Calculated properties

RPBE on r2SCAN geometries predicts that gold diffusion by exchange with a vacancy in Mo3Al (space group Pm-3n, no. 223) (occupying the Mo lattice site, associated with a missing Mo atom) (remark: not checked against measurements) has a solute–vacancy binding energy (positive = attractive) of 1.35 eV. DFT (r2SCAN) predicts that an O atom (bonded to 2 Ga and 1 Zn; to 2 Ga and 2 Zn without the defect; 2.36 Å from the defect) at an O vacancy (charge 0; the missing O was bonded to 1 In and 2 Ga; nearest metals In at 1.3 Å, Ga at 1.8 Å, Ga at 2.4 Å, In at 3.3 Å and Zn at 3.5 Å) in amorphous 2:3:1 indium-gallium-zinc oxide (remark: not checked against measurements; a learned potential made the glass; with the core hole its sign may differ) has an O 1s XPS binding energy shift (initial-state approximation) referenced to the mean of all O sites in the defect-free film of -0.07 eV and a defect-induced initial-state shift in the O 1s binding energy of the same atom of 0.19 eV. harmonic transition-state theory on r2SCAN+rVV10//rev-vdW-DF2 predicts that the splitting of CH2CCHCCH* into CH2CCH* and CHC* on the NiAl(100) surface with aluminum as the outermost layer (remark: the same calculation in rev-vdW-DF2 missed its lab check on barriers) has a decadic logarithm of the forward rate coefficient in s⁻¹ at 200 °C of -0.8, a decadic logarithm of the forward rate coefficient in s⁻¹ at 300 °C of 1.7, a decadic logarithm of the forward rate coefficient in s⁻¹ at 400 °C of 3.4, a log10 kb (s⁻¹ per site, unit coverages) at 300 °C of -1.2 and a base-10 logarithm of the reactive sticking coefficient at 300 °C of 0.0. RPBE on r2SCAN geometries gives the recoil ejection of Al from the surface of clean Al(110) surface after addition of 4.4 Cl/nm² (outward kick perpendicular to the surface on the Al atom (7 Al-Al plus 2 Al-Cl surface bonds, 2.12 Å below the top atom), 0.90 nm² supercell at 0 K) (remark: the same calculation in r2SCAN missed its lab check on differences between elements' cohesive energies) a rigid dissociation energy for loss of neutral Al (no atoms relaxed) of 3.50 eV. hybrid DFT (HSE06) predicts that interstitial O in amorphous Ga2O3 (mean over sites) (remark: a learned potential made the glass; not checked against measurements; a lower hop is often missed) has a lowest single-hop barrier (charge -2, the spare oxide ion moves on) of 0.98 eV. DD-RSH-CAM predicts that Ca_Ga in luzonite-type Ga3AlAs4 (atomically ordered alloy) (remark: this method missed its lab check on levels) has a zero-phonon line for electron capture in charge state 0 of 1.63 eV. r2SCAN+rVV10 predicts that Ti(NMe2)4 adsorbed on fluorinated rutile TiO2(110), with 5.2 terminal F and 5.2 bridging F per nm² (associative (non-dissociative) adsorption at 0.87 nm⁻²) (remark: the gap nearly closes, so it's sensitive to the cell and method; the surface is metastable, as it has a lower form; at best metastable, as a reacted form is lower in r2SCAN+rVV10) has a slab deformation energy of 0.91 eV, an adsorbate distortion energy of 1.63 eV, an interaction term of the adsorption energy, with adsorbate and surface in their deformed geometries of -4.27 eV and a dispersion component of the adsorption energy from the nonlocal correlation functional of -0.74 eV. DFT (r2SCAN) predicts that an O atom (bonded to 4 Zn; 3.23 Å from the defect) at an O vacancy with one H 3.6 Å away (charge -1; as H on metal; the missing O was bonded to 1 In, 2 Ga and 1 Zn; the metals nearest to the vacant site are Ga at 1.3 Å, In at 1.7 Å, Zn at 2.7 Å, Ga at 3.1 Å and Zn at 3.3 Å) in amorphous 2:1:3 indium-gallium-zinc oxide (remark: such values missed their lab check; a learned potential made the glass; metals trap two of the electrons, and in HSE06 such forms are almost never as stable as charge +1) has a ¹⁷O C_Q of 2.52 MHz and a quadrupole asymmetry parameter η of 0.51.